[r²SCAN] PdNi5 (P-6m2) (remark: doubtful: the result may have an error that comes from the set-up or the analysis): lowest optical phonon frequency at Γ (imaginary shown as negative) = -290.1 cm⁻¹
[r²SCAN] LaLuNb2O8 (Cm, monoclinic), +2% biaxial strain in the (001) plane, other dimensions held: lowest optical phonon frequency at Γ (imaginary shown as negative) = -91.72 cm⁻¹, average ε∞ = 4.806, directionally averaged long-wavelength refractive index = 2.192
[optPBE-vdW] CsK2Au3Bi2 (R-3m, rhombohedral): lowest optical phonon frequency at Γ (imaginary shown as negative) = 27.69 cm⁻¹
[HSE] RhLiCu4 (F-43m, cubic): lowest optical phonon frequency at Γ (imaginary shown as negative) = 23.44 cm⁻¹
[MACE-MPA-0 (machine-learned potential)] AlB2-type vanadium diboride (P6/mmm, hexagonal), +3% uniaxial strain along [0001], other dimensions held: lowest optical phonon frequency at Γ (imaginary shown as negative) = 414.6 cm⁻¹
[PET-MAD-S 1.6 (machine-learned potential)] AgIn2PSe2 (I-4m2, tetragonal): lowest optical phonon frequency at Γ (imaginary shown as negative) = 31.41 cm⁻¹
[r²SCAN] V2Cr3 (I4/mmm), -0.5% biaxial strain in the (110) plane: lowest optical phonon frequency at Γ (imaginary shown as negative) = 128.3 cm⁻¹
[GGA-PBEsol] WVC (P-3m1, trigonal): lowest optical phonon frequency at Γ (imaginary shown as negative) = 81.90 cm⁻¹, e-ph resistivity at 300 K (I ∥ ab) = 12.35 micro-ohm cm, phonon-limited resistivity along the c axis at 300 K = 9.748 micro-ohm cm, λ = 0.303, mean free path le of conduction electrons at 300 K = 8.807 nm